Calculated properties

crystal  symmetry  case  theory  median phonon MFP for thermal transport [nm]  median v_g (heat carriers) [km/s]  median lifetime of heat-carrying phonons [ps]
Na4NiTeO6  P-1, No. 2  at T = 300 K  r2SCAN+U  14  3.1  4.3
Bi12SiO20  I23  at 300 K  r2SCAN meta-GGA  10  1.5  5.5